## wurtzite AlN (space group P63mc), Zn on Al's site, charge +1, spin 1, about Cs symmetry, nucleus: N with 3 Al at 1.86 to 1.91 Å and 1 Zn at 1.92 Å, 3.27 Å from the atom with the most spin, mean of 2 alike
hybrid DFT (HSE06) results
¹⁴N A-tensor eigenvalue of smallest magnitude: -0.61 MHz
¹⁴N A-tensor eigenvalue of intermediate magnitude: -2.44 MHz
largest-magnitude principal value of the ¹⁴N hyperfine tensor: 9.80 MHz
part of the ¹⁴N hyperfine constant a_iso due to core-electron spin polarization: -4.63 MHz